At the rVV10 level, an ultrathin sheet of Ti2CF2 MXene (2-layer slab) shows a mean density of states in a window of roughly ±0.2 eV centred on EF of 0.387 states/eV per atom.

At the r2SCAN meta-GGA level, the (11-20) surface of Fe2PtNi (space group R-3m) (5.2 Å film) shows a mean density of states in a window of roughly ±0.2 eV centred on EF of 0.887 states/eV per atom, a spin polarization ratio near the Fermi energy of -58.04 % and a maximum atom-resolved spin moment of 3.312 μ_B.

At the vdW-DF3-opt2 level, a (110) slab of lautite (CuAsS) (t_film = 7.1 Å) shows a mean density of states in a window of roughly ±0.2 eV centred on EF of 0.149 states/eV per atom.

According to N12, a (11-20) slab of MgLaNi2P2 (space group P-3m1) (t_film = 5.9 Å) has a mean density of states in a window of roughly ±0.2 eV centred on EF of 0.622 states/eV per atom.